PBE0@PBE predicts that tetragonal ordered CdS0.5Se0.5 [P-4m2] (+3.6% shear deformation between [100] and [001]) has a calculated minimum vertical band gap of 2.311 eV.

rev-vdW-DF2 gives orthorhombic ordered W0.25Mo0.75Te2 [Pmm2] (under uniaxial strain of -1% in the [001] direction) a calculated minimum vertical band gap of 0.793 eV.

mBJ gives HfSiC2 [P63mc] (-0.8% biaxial strain in the (0001) plane) a calculated minimum vertical band gap of 1.840 eV.

HSE06@PBE gives tetragonal CdSnO2 [P4/nmm] a calculated minimum vertical band gap of 1.828 eV.